First-principles data

At the r2SCAN+rVV10 level, polar orthorhombic (Pca21) Hf0.5Zr0.5O2 with N on 3.12% of the anion sites and F on 3.12% of the anion sites (stress-free, one quasi-random Hf16Zr16O60N2F2 cell, single domain, axis 1 the long one and 3 along the polarization as counted from fluorite) (remark: not checked against measurements) shows a d<sub>33</sub> of -1.5 pm/V, a d<sub>31</sub> of -2.5 pm/V, a d<sub>32</sub> of -2.3 pm/V, a d<sub>15</sub> of -2.7 pm/V, a d<sub>24</sub> of 6.9 pm/V and a d<sub>33,f</sub> with in-plane substrate clamping, along c of -3.00 pm/V. According to DFT-HSE06, Be and Ge co-doped wurtzite GaN (16.7% and 16.7% of cation sites, respectively) (fully relaxed, single Ga<sub>32</sub>Be<sub>8</sub>Ge<sub>8</sub>N<sub>48</sub> SQS, single domain) (remark: the same calculation in r2SCAN+rVV10 missed its lab check) has a d<sub>33</sub> of 1.9 pm/V, a d<sub>31</sub> of -0.9 pm/V, a d<sub>15</sub> of -1.8 pm/V and a d<sub>33,f</sub> with in-plane substrate clamping, along c of 1.49 pm/V. At the DFT-r2SCAN level, column-ordered wurtzite AlN with dopants occupying complete c-axis columns (Mg on 25% and Hf on 25% of all cation sites) (variable-cell relaxation to zero stress, Al<sub>24</sub>Mg<sub>12</sub>Hf<sub>12</sub>N<sub>48</sub> supercell, single-domain state) (remark: the same calculation in r2SCAN+rVV10 missed its lab check) shows a d<sub>33</sub> of 24.9 pm/V, a d<sub>31</sub> of -8.6 pm/V, a d<sub>15</sub> of -1.8 pm/V and a d<sub>33,f</sub> with in-plane substrate clamping, along c of 14.71 pm/V. At the DFT-PBEsol level, wurtzite GaN with substitutional Ca on 18.8% of cations, charge-compensated by N vacancies on 6.25% of the N sublattice (fully relaxed, single Ga<sub>39</sub>Ca<sub>9</sub>N<sub>45</sub> SQS, single domain) (remark: the same calculation in r2SCAN+rVV10 missed its lab check; the gap is narrow, which makes responses unsure) shows a d<sub>33</sub> of 7.1 pm/V, a d<sub>31</sub> of -3.2 pm/V, a d<sub>15</sub> of -5.5 pm/V and a d<sub>33,f</sub> with in-plane substrate clamping, along c of 4.85 pm/V.